Calculated properties

compound, system, theory, remark, result
"silanol-terminated SiO2(101) in the α-cristobalite structure, αOH = 4.9 OH/nm² (single silanols only)", "reaction O-AlMe2* + O3 → O-AlMe(OOOMe)* (oxidant's insertion; following O-H* + AlMe3 → O-AlMe2* + CH4; the grafted Al is bonded to one O and one OH of the surface), lateral cell area of 1.63 nm²", r2SCAN+rVV10, the surface has already gained unpaired spins, "zero-point energy correction to the activation energy from the adsorbed state 0.01 eV; ΔE_ZPE of adsorption, prior to reaction -0.05 eV"
"m-HfO2(001), aminated, with bridging NH2 and bridging OH densities of 3.8 and 3.8 per nm² respectively", "gain peak (mostly the O-H stretch of hydrogen-bonded OH bonded to two Hf) in the infrared difference spectrum (after less before, reacting groups only, field normal to the surface, 20 cm-1 line width) of the step N-H* + SiMe3(NMe2) → N-SiMe3* + HNMe2, A_cell = 1.1 nm²", r2SCAN+rVV10, such values missed their lab check in r2SCAN+rVV10; the product may have lower forms, wave number (harmonic) 3008 cm⁻¹